Computed values

formula  space group  system  method  remark  result
Cu2ThTi2O7  Cmcm  (100) surface  r2SCAN meta-GGA  may be polar  surface energy 2.12 J/m²
Sc$_{5}$As$_{4}$Te  Immm  -  r2SCAN meta-GGA  -  formation energy -1.55 eV per atom